{"compound": "InAl3N2P2", "space_group": "P3m1", "system": "(11-20) surface, 7.0 Å film", "method": "DFT-HSE06", "VBM depth below vacuum [eV]": 5.43}
{"compound": "triclinic InSeO3F(001) surface", "space_group": "P-1", "system": "6.5 Å film", "method": "DFT-HSE06", "VBM depth below vacuum [eV]": 7.86}